* Co2RuTc (space group P3m1): r²SCAN (remark: the magnetic order is undecided) maximum atomic magnetic moment μ_max 1.97 μ_B, saturation magnetic polarisation Js 0.79 T, absolute spin polarisation at the Fermi level 43 %, E(lowest non-FM order) − E(FM) 0.8 meV per magnetic atom
* CuSbTe2 (space group R-3m): r2SCAN+rVV10 bulk modulus B0 65 GPa
* K2BaCu4F16 (space group P422), (111) surface: r²SCAN (remark: perhaps lowered by a distortion) surface energy σ 0.32 J m-2
* Cu7In6O14Ti (space group R-3): r²SCAN density ρ 6.20 g/cm3, E_hull (compound itself excluded from the hull) 80 meV/atom, cohesive energy per atom 4.51 eV/atom, DOS(EF) 0.15 per eV per atom
* Mo2O7Sr2 (space group R3m): r²SCAN E_form -2.55 eV/atom
* LuGa3O6 (space group Pca21): r²SCAN magnetization M 0.00 μ_B/atom
* Fe3Sb2 (space group P-6m2): r2SCAN+rVV10 volume per atom 16.7 Å^3/atom
* B2Ir5Sc2Ti (space group P4/mbm): r²SCAN volume per atom 13.6 Å^3/atom
* Fe2KP4 (space group I4/mmm): r²SCAN maximum atomic magnetic moment μ_max 0.88 μ_B, saturation magnetic polarisation Js 0.00 T, absolute spin polarisation at the Fermi level 0.00 %, E(lowest non-FM order) − E(FM) -8 meV per magnetic atom
* C2O6Zr (space group P2_1/c): r2SCAN+rVV10 E_form -2.17 eV/atom
* Fe3H (space group I4/mmm): r²SCAN magnetization M 1.96 μ_B/atom
* Mn4Rh3Pt (space group R-3m): r²SCAN maximum atomic magnetic moment μ_max 3.95 μ_B, saturation magnetic polarisation Js 0.00 T, absolute spin polarisation at the Fermi level 0.00 %, E(lowest non-FM order) − E(FM) -27 meV per magnetic atom
* Cu2RhSc (space group P3): r²SCAN E_form -0.50 eV/atom
* Cu3GeMgO12Tc3 (space group R3): r2SCAN+U, by a search for non-collinear orders net magnetic moment (non-collinear calculation) 1.14 μB per formula unit
* Fe16Mn7O32 (space group P-1): r2SCAN+U, by a search for non-collinear orders net magnetic moment (non-collinear calculation) 53.00 μB per formula unit
* Li3Mo4N3O5 (space group Cm): r2SCANh magnetization M 0.00 μ_B/atom